{"compound": "BaFCl", "space_group": "P4/nmm, no. 129", "system": "in the EuFCl lattice", "method": "PBEsol+SOC", "calculated direct band gap [eV]": 4.577}